DFT results

compound & space group & functional & result \\
\hline
cubic Ba2 Ir1 Pt1 Sr6 & Fm-3m, #225 & r2SCAN & mean atoms-in-molecules (AIM) basin volume for Ba 52.0 Å³; mean atoms-in-molecules (AIM) basin volume for Sr 31.1 Å³; mean atoms-in-molecules (AIM) basin volume for Ir 61.5 Å³; mean atoms-in-molecules (AIM) basin volume for Pt 57.6 Å³ \\
Ta3GeC2 & P63/mmc & r2SCAN & mean atoms-in-molecules (AIM) basin volume for Ta 12.3 Å³; mean atoms-in-molecules (AIM) basin volume for Ge 19.0 Å³; mean atoms-in-molecules (AIM) basin volume for C 11.2 Å³ \\
orthorhombic Ge1 Mo1 Y1 & Pnma, #62 & r2SCAN & mean atoms-in-molecules (AIM) basin volume for Y 15.4 Å³; mean atoms-in-molecules (AIM) basin volume for Mo 20.6 Å³; mean atoms-in-molecules (AIM) basin volume for Ge 23.4 Å³ \\
tetragonal Cu2 Ir1 Zn5 & I4/mmm, #139 & r2SCAN & mean atoms-in-molecules (AIM) basin volume for Ir 19.8 Å³; mean atoms-in-molecules (AIM) basin volume for Cu 12.7 Å³; mean atoms-in-molecules (AIM) basin volume for Zn 11.8 Å³ \\
Sr10Al4Si6O & Immm & r2SCAN & mean atoms-in-molecules (AIM) basin volume for Sr 21.4 Å³; mean atoms-in-molecules (AIM) basin volume for Al 19.9 Å³; mean atoms-in-molecules (AIM) basin volume for Si 47.4 Å³; mean atoms-in-molecules (AIM) basin volume for O 16.6 Å³ \\
Hf2Rh3Al & P-3m1 & r2SCAN & mean atoms-in-molecules (AIM) basin volume for Hf 12.8 Å³; mean atoms-in-molecules (AIM) basin volume for Rh 21.1 Å³; mean atoms-in-molecules (AIM) basin volume for Al 7.4 Å³ \\
Ti5AlPb2 & I4/mcm & r2SCAN & mean atoms-in-molecules (AIM) basin volume for Ti 13.7 Å³; mean atoms-in-molecules (AIM) basin volume for Al 21.1 Å³; mean atoms-in-molecules (AIM) basin volume for Pb 30.0 Å³ \\
Ba4NiRhZn2 & P-6m2 & r2SCAN+rVV10 & mean atoms-in-molecules (AIM) basin volume for Ba 46.3 Å³; mean atoms-in-molecules (AIM) basin volume for Ni 25.1 Å³; mean atoms-in-molecules (AIM) basin volume for Rh 30.0 Å³; mean atoms-in-molecules (AIM) basin volume for Zn 22.1 Å³ \\
orthorhombic Ca2 N2 Ni3 & Cmce, #64 & r2SCAN & mean atoms-in-molecules (AIM) basin volume for Ca 13.7 Å³; mean atoms-in-molecules (AIM) basin volume for Ni 18.7 Å³; mean atoms-in-molecules (AIM) basin volume for N 12.2 Å³ \\
rhombohedral Ca3 Pd8 Y1 & R3m, #160 & r2SCAN & mean atoms-in-molecules (AIM) basin volume for Ca 13.5 Å³; mean atoms-in-molecules (AIM) basin volume for Y 16.0 Å³; mean atoms-in-molecules (AIM) basin volume for Pd 21.1 Å³ \\
tetragonal Fe1 Ga4 Rh5 & P4/mmm, #123 & r2SCAN & mean atoms-in-molecules (AIM) basin volume for Fe 10.2 Å³; mean atoms-in-molecules (AIM) basin volume for Rh 16.3 Å³; mean atoms-in-molecules (AIM) basin volume for Ga 10.8 Å³ \\
HfW3Fe8 & P3m1 & r2SCAN & mean atoms-in-molecules (AIM) basin volume for Hf 12.8 Å³; mean atoms-in-molecules (AIM) basin volume for W 17.2 Å³; mean atoms-in-molecules (AIM) basin volume for Fe 11.9 Å³ \\
trigonal Br3 F1 K9 O2 & P-3m1, #164 & r2SCAN+rVV10 & mean atoms-in-molecules (AIM) basin volume for K 23.4 Å³; mean atoms-in-molecules (AIM) basin volume for O 21.0 Å³; mean atoms-in-molecules (AIM) basin volume for Br 52.4 Å³; mean atoms-in-molecules (AIM) basin volume for F 18.5 Å³ \\
Sc3Ni7B2 & R-3m & r2SCAN & mean atoms-in-molecules (AIM) basin volume for Sc 10.7 Å³; mean atoms-in-molecules (AIM) basin volume for Ni 13.6 Å³; mean atoms-in-molecules (AIM) basin volume for B 7.8 Å³ \\
cubic Al7 Sr1 & Fm-3m, #225 & r2SCAN & mean atoms-in-molecules (AIM) basin volume for Sr 16.3 Å³; mean atoms-in-molecules (AIM) basin volume for Al 19.5 Å³ \\
monoclinic K3 La2 Sc1 Te6 & C2/m, #12 & r2SCAN+rVV10 & mean atoms-in-molecules (AIM) basin volume for K 22.6 Å³; mean atoms-in-molecules (AIM) basin volume for La 23.6 Å³; mean atoms-in-molecules (AIM) basin volume for Sc 12.5 Å³; mean atoms-in-molecules (AIM) basin volume for Te 51.4 Å³ \\
tetragonal Ag1 Al2 Ta1 & P4/mmm, #123 & r2SCAN & mean atoms-in-molecules (AIM) basin volume for Ta 20.1 Å³; mean atoms-in-molecules (AIM) basin volume for Ag 20.5 Å³; mean atoms-in-molecules (AIM) basin volume for Al 11.8 Å³ \\
tetragonal As2 Sc1 Zr1 & P4/mmm, #123 & r2SCAN & mean atoms-in-molecules (AIM) basin volume for Sc 11.0 Å³; mean atoms-in-molecules (AIM) basin volume for Zr 14.4 Å³; mean atoms-in-molecules (AIM) basin volume for As 28.0 Å³ \\
trigonal In1 Nb1 S1 Se1 & P3m1, #156 & r2SCAN & mean atoms-in-molecules (AIM) basin volume for In 28.3 Å³; mean atoms-in-molecules (AIM) basin volume for Nb 13.5 Å³; mean atoms-in-molecules (AIM) basin volume for Se 25.1 Å³; mean atoms-in-molecules (AIM) basin volume for S 22.5 Å³ \\
Zn2Sn2Sb3As & C2 & r2SCAN+rVV10 & mean atoms-in-molecules (AIM) basin volume for Zn 18.1 Å³; mean atoms-in-molecules (AIM) basin volume for Sn 28.8 Å³; mean atoms-in-molecules (AIM) basin volume for Sb 37.0 Å³; mean atoms-in-molecules (AIM) basin volume for As 30.8 Å³ \\
rhombohedral Au2 Pd3 Sn2 & R-3m, #166 & r2SCAN & mean atoms-in-molecules (AIM) basin volume for Pd 16.6 Å³; mean atoms-in-molecules (AIM) basin volume for Au 20.4 Å³; mean atoms-in-molecules (AIM) basin volume for Sn 17.1 Å³ \\
tetragonal Ni1 O2 Rb3 & P41212, #92 & r2SCAN & mean atoms-in-molecules (AIM) basin volume for Rb 27.0 Å³; mean atoms-in-molecules (AIM) basin volume for Ni 26.2 Å³; mean atoms-in-molecules (AIM) basin volume for O 18.1 Å³ \\
orthorhombic Al5 Nb1 Ru6 & Cmmm, #65 & r2SCAN & mean atoms-in-molecules (AIM) basin volume for Nb 11.8 Å³; mean atoms-in-molecules (AIM) basin volume for Ru 21.0 Å³; mean atoms-in-molecules (AIM) basin volume for Al 5.3 Å³ \\
monoclinic F8 In1 Pd2 & C2/m, #12 & r2SCAN+rVV10 & mean atoms-in-molecules (AIM) basin volume for Pd 13.7 Å³; mean atoms-in-molecules (AIM) basin volume for In 11.1 Å³; mean atoms-in-molecules (AIM) basin volume for F 13.4 Å³ \\